First-principles data

a-InGaZnO (In:Ga:Zn = 3:2:1), In atom (with a share of the trapped electrons; neighbours O at 2.13, 2.20, 2.23, 2.23 and 2.42 Å; nearest metal Ga at 3.07 Å; 1.98 Å from the defect) at an O vacancy (charge 0; the missing O was bonded to 3 In and 1 Ga; nearest metals Ga at 1.6 Å, In at 2.0 Å, In at 2.6 Å, In at 2.6 Å and In at 3.6 Å)
functional: DFT-r2SCAN
remark: a learned potential made the glass
gain of s electrons in the atom's sphere (relative to the same atom without the defect): 0.06

4H-carborundum, carbon–chlorine defect pair (C_Si–Cl_C), 4H polytype, charge +2, spin 1/2, on the hexagonal site of Si and the quasi-cubic site of C, about Cs symmetry, nucleus: Si with 4 C at 1.90 to 1.98 Å, 3.2 Å from the atom with the most spin
functional: DFT-HSE06
remark: the isotropic part lacks core polarization
isotropic ²⁹Si hyperfine coupling a: -116 MHz
axial ²⁹Si hyperfine coupling b (A∥ = a + 2b): -6.13 MHz

hydroxylated α-Al₂O₃(0001) surface bearing 15.3 bridging OH per nm², reaction O-H* + O-Al(OMe)2* → (O)2Al(OMe)* + MeOH (later ligand exchange; following O-H* + Al(OMe)3 → O-Al(OMe)2* + MeOH; the grafted Al is bonded to one O and two OH of the surface), 1.37 nm² supercell
functional: rev-vdW-DF2//r2SCAN+rVV10
remark: not checked against measurements
reaction energy (to the separated products): 0.57 eV
reaction energy (to the adsorbed products, before desorption): -0.13 eV
desorption energy of the gaseous product: 0.70 eV

trimolybdenum silicide (space group Pm3̄n, #223), boron interstitial (Bᵢ), most stable configuration, B chemical potential from B₂H₆ (reactant) and H₂ (product)
functional: r2SCAN+rVV10 on rescaled r2SCAN geometries
remark: not checked against measurements
solution energy (without zero-point energy): 3.52 eV
solution energy (with zero-point energy from r2SCAN): 3.20 eV

InGaZnO₄ (amorphous, 6.9 surface OH per nm²), surface Ga atom (bonded to 3 O, and to N of the adsorbate; 1.0 Å below the adsorbate-free surface's top heavy atom) beside the adsorbed product of the step O-Ta(NMe2)4* + H2O → O-Ta(NMe2)3(OH)* + HNMe2 (earlier: Ta(NMe2)5 binds at O-H and loses NMe2 as HNMe2), surface coverage 0.86 nm⁻²
functional: PBEsol ΔSCF on r2SCAN+rVV10 geometries
remark: its lab check passed, but had no case like this; one small patch, and a learned potential made the glass; the surface is metastable, as it has a lower form; its calibration, in a metal, may not carry over; the product may have lower forms
core-level Ga 2p3/2 binding energy (from the vacuum level of the adsorbate-free surface, calibrated to one measured line): 1121.70 eV

SiO₂ layer on the (111) surface of silicon, Si atom (bonded to 4 Si at 2.31 to 2.35 Å; 4.0 Å from the defect's centre; 4.2 Å into the Si from the interface) at a Si vacancy (charge -1; spin moment 1 μB; 0.9 Å into the Si from the interface) in a stack
functional: PBEsol ΔSCF on HSE06 geometries
remark: atoms' shifts narrowly missed their lab check; one small model of the interface; the carrier is trapped on other atoms nearby; the frozen core made Si's shifts 12% too large in test molecules; not converged with the cell's size
initial-state part of the Si 2p shift (relative to the same atom without the defect): -0.44 eV

monoclinic gallium sesquioxide, zirconium–vacancy defect pair (Zr_Ga–Va_Ga), Ga sites with 4 O at avg. 1.84 Å and 6 O at avg. 2.00 Å, spin moment 1 μB for charge -1 and 0 μB for charge -2, metastable state at charges -1 and -2
functional: DFT-HSE06
remark: one charge is never the lowest (negative U); such values missed their lab check
emission width at 0 K (electron capture at charge -1): 0.58 eV

niobium disilicide (space group P6₂22, #180), interstitial palladium (Pdᵢ) diffusion
functional: PBEsol on r2SCAN geometries
remark: not checked against measurements
migration barrier (along [100]): 1.28 eV
migration barrier (in all three dimensions): 1.72 eV
solution energy at the highest saddle (against bulk Pd): 3.94 eV

Ga-Zn-O in the amorphous phase (Ga:Zn at. ratio 1:5), 11 O atoms (those within 4 Å of the defect) at an O vacancy holding one H (charge +1; as H on metal; the missing O was bonded to 1 Ga and 3 Zn; nearest metals Ga at 1.8 Å, Zn at 2.0 Å, Zn at 2.5 Å, Zn at 2.7 Å and Ga at 3.2 Å)
functional: DFT-r2SCAN
remark: not checked against measurements; a learned potential made the glass; without the cell's charged background, about 0.2 eV higher per unit of positive charge
mean initial-state O 1s binding-energy shift (relative to the same atoms without the defect): 0.15 eV

CCHCHCHCCHCHC(ads) on O-precovered Rh(111) with an O areal density of 6.0 × 10^14 cm⁻², surface cell area 1.01 nm²
functional: optB88-vdW//rev-vdW-DF2
remark: the same calculation in rev-vdW-DF2 missed its lab check on clean surfaces; the layer rearranges into a higher form than its reference, and a lower one may exist
change in adsorption energy from the clean surface (positive if weaker): 1.60 eV

β-Si3N4 (space group P63/m), interstitial O next to interstitial O, net spin 0 μB at charge -2 and 1 μB at charge -3, in a metastable form at charge -2
functional: DD-r2SCAN
remark: a lower electronic state was found; one charge is never the lowest (negative U); the pair isn't bound at some charges; from an extrapolated curve; such values missed their lab check
relaxation energy (charge -3, from the geometry of charge -2): 4.25 eV
Huang Rhys factor (charge -3, from the geometry of charge -2): 99

In-Ga-O in the amorphous phase (In:Ga at. ratio 1:2), O atom (bonded to 1 In and 2 Ga; 2.66 Å from the defect) at an O vacancy (charge +2; the missing O was bonded to 3 Ga; nearest metals Ga at 1.8 Å, Ga at 2.1 Å, Ga at 2.8 Å, In at 3.1 Å and Ga at 3.5 Å)
functional: DFT-r2SCAN
remark: such values missed their lab check; a learned potential made the glass
quadrupole coupling C_Q of ¹⁷O: -6.67 MHz
field-gradient asymmetry η: 0.55